According to r²SCAN, AgO2 in P4_2/mnm has an atomic volume of 11.6 Å³/atom.
According to r²SCAN, K3LiFeH6 in R-3m has a net magnetic moment μ of 0.00 μB per atom.
At the HSE06, on the structure from rev-vdW-DF2 level, SrNaN in P4/nmm shows an ε∞ (HSE06) of 5.88.
At the r²SCAN+rVV10 level, Mg3K2SiAs4 in C222 shows a density of 3.12 g/cm3, a formation energy with respect to competing phases of 9 meV atom⁻¹ and a cohesive energy (E_coh) of 3.11 eV per atom.
According to HSE, matlockite-type BiOBr has a calculated Eg^dir of 3.42 eV. Experimentally, it has a smallest direct gap of 3.0 eV (293 K, optical absorption).
According to at 1064 nm, r²SCAN carried to HSE06's gap by Miller's rule, CaZnS4C4N4 in C2 (wavelength: 1064) has a largest effective nonlinear optical coefficient d_eff under phase matching at 1064 nm of 1.22 pm/V, a phase-matched figure of merit d_eff²/n³ at 1064 nm of 0.32 pm²/V², a d_powder(1064 nm) of 2.33 pm/V and a largest second-harmonic d coefficient for all-parallel polarisations at a fundamental wavelength of 1064 nm of 3.61 pm/V.
According to Boltzmann equation in PET-MAD, on a structure that the potential relaxed and DFT didn't, YLiF4 in I4_1/a (temperature: 300) has an average κL at 300 K (MLIP, BTE) of 5.62 W/mK, a κL along the highest-κL direction (BTE, MLIP, 300 K) of 6.48 W/mK, a LTC in the most thermally resistive direction at 300 K from the phonon Boltzmann equation with MLIP force constants of 5.20 W/mK, a κL anisotropy (max/min) at 300 K from the phonon BTE with an ML potential of 1.25, an average lattice thermal conductivity without isotope scattering at 300 K from the Boltzmann transport equation with a machine-learned interatomic potential of 5.64 W/mK and a mean relative phonon linewidth at 300 K (BTE, machine-learning potential) of 2.1 %. As measured, it has a thermal conductivity of 6 W/(m K) (single crystal).
According to r²SCAN, MoPt2-type VPt2 in Immm has a maximum atomic magnetic moment μ_max of 1.10 Bohr magnetons, a magnetisation μ0M of 0.00 T, a magnitude of the spin polarisation P at the Fermi energy of 0.0 % and an energy advantage of parallel spin alignment over the best alternative arrangement of -49 meV per magnetic atom.
According to HSE, Zn5PbP2Br6 in Pm has a calculated bandgap of 2.68 eV.
According to r²SCAN+rVV10, Sn2NaN3 in Cmc2_1 has a density of 5.40 g/cm3, a formation energy with respect to competing phases of 31 meV atom⁻¹ and a cohesive energy (E_coh) of 3.84 eV per atom.
According to GGA-PBEsol, LuRu3B2 in P6/mmm has a density of 10.93 g/cm3 and a Fermi-level density of states of 0.57 per eV per atom.
At the r²SCAN level, GaNiSb in F-43m shows an electrical resistivity of a square nanowire 8 nm wide at 300 K (r2SCAN) of 20.5 uOhm cm.